Formula; Space group; System; Method; Electron effective mass m* [m₀]
MoS3Se3W2; -; 2D form; GFN1-xTB (tight binding); 0.56
GaIn4P5; R3m; -; WC; 0.07